DFT results

Crystal	Symmetry	System	Functional	Result
Rb2O	Fm-3m	on the lattice of K2O	SevenNet-0 (machine-learned potential)	compression modulus 51 GPa
V-Ru compound VRu	Imma	-	PBEsol+SOC	electronic density of states near the Fermi level (within about 0.2 eV) 0.928 states/eV per atom
Zr2SiGeO8	I-4m2	-	TPSS	mean atomic volume 11.6 A^3/atom
C10H10Cl2CdN6O2	P-1	biaxially strained by +2.4% in the (001) plane	LAK	theoretical band gap 3.01 eV